We ran HSE on hexagonal C$_{2}$MoNb in No. 189 (remark: doubtful: the average over energy may be far from the value at the Fermi level itself, and can even change the other way) and found that its density of states within about 0.4 eV of the Fermi level is 0.475 states/eV per atom.

When Pb7Si2C3 in Cm is calculated with OFR2, the density of states within about 0.4 eV of the Fermi level is 0.302 states/eV per atom.